crystal, theory, smallest bond length between Zr of the adsorbate and Al of the surface [Å], nearest-neighbor distance from adsorbate Zr to surface Zr [Å], smallest bond length between C of the adsorbate and Al of the surface [Å], smallest bond length between I of the adsorbate and Al of the surface [Å], internal Zr-C bond length of the adsorbate [Å], largest Zr-H bond length inside the adsorbate [Å]
Zr(CH3C(CH2)CH3)I3 adsorbed on Al-terminated D023-ZrAl3(110), rev-vdW-DF2, 2.89, 3.05, 2.08, 2.77, 2.35, 2.36